Compound & System & Functional & Remark & Result \\
\hline
the reaction SiICH3* → SiCH3* + I* on Si-terminated tetragonal MoSi2(112) & - & harmonic transition-state theory on rev-vdW-DF2 & this method missed its lab check on barriers; the saddle is mainly another motion than the bond's breaking & log10 of the forward rate constant in s⁻¹ (200 °C) 11.1; log10 of the forward rate constant in s⁻¹ (300 °C) 11.4; log10 of the forward rate constant in s⁻¹ (400 °C) 11.5 \\
reaction Al(CH3CH(CH2)CH3)3* → Al(CH3CH(CH2)CH3)2* + CH3CH(CH2)CH3* on Al-terminated θ-CuAl2(001) precovered with 1.6 acac per nm² & 1.83 nm² cell, acac: acetylacetonate & harmonic transition-state theory on r2SCAN+rVV10//rev-vdW-DF2 & the same calculation in rev-vdW-DF2 missed its lab check on clean surfaces' barriers; only an estimate, as no saddle converged; may be too fast, as any rise to the separated fragments isn't counted & log10 of the forward rate constant in s⁻¹ (200 °C) 7.3; log10 of the forward rate constant in s⁻¹ (300 °C) 8.2; log10 of the forward rate constant in s⁻¹ (400 °C) 8.9; log10 of the reaction probability per collision from the gas (300 °C, if the layer doesn't block it) -2.0 \\